Calculated properties

Crystal  Space group  Case  Method  Result
RbCaF<sub>3</sub>  Pnma, no. 62  -  r2SCAN  splitting between the lowest and next conduction bands at the conduction band minimum 2.03 eV; minimum VB1–VB2 splitting over states near the VBM 0.00 eV; smallest principal effective mass of holes 6.54 mₑ; m<sub>h</sub>* along the heaviest direction 6.70 mₑ; absolute VBM offset between spin channels 0.00 eV; VB1–VB2 splitting at the VBM 0.01 eV
α-Fe<sub>6</sub>Ga<sub>5</sub>  -  -  r2SCAN+DMFT at 600 K with a fixed double counting  relative change in ρ at one-tenth of the assumed scattering rate 2 %; DMFT-calculated S²/ρ in the PM phase at 600 K 0.1 μW/(cm K²); DMFT-calculated κ<sub>el</sub> at 600 K 8.4 W m⁻¹ K⁻¹
CdBeS2  I-42d  (102) surface  r2SCAN+rVV10  ionization energy 6.51 eV
Al8BC5  R-3m  -  r2SCAN+rVV10  heat of formation -0.16 eV per atom
Mg5Te4S  I-4m2  -  r2SCAN's bands fitted to HSE06's (with spin-orbit coupling)  bandgap of the input band structure (HSE06 with SOC) 2.78 eV
Mg<sub>2</sub>RhGe  P6<sub>3</sub>/mmc, no. 194  -  r2SCAN, from the optical spectrum  conduction-electron plasma energy 5.14 eV
CrHf2O6  P-1  -  r2SCAN+U  calculated band gap 0.28 eV
MgGa<sub>2</sub>SiN<sub>4</sub>  I-42m, no. 121  -  r2SCAN+rVV10  magnetic moment 0.00 μB/atom